Task: estimate the DFT-PBEsol result for a freestanding sheet of indium gallium sulfide (InGaS2) (+3% in-plane uniaxial strain perpendicular to the shortest lattice vector) (remark: doubtful).
Answer: ionization energy 6.12 eV

Q: What does DFT (LDA) give for a freestanding sheet of BiSb3S6?
A: The ionization energy is 5.89 eV.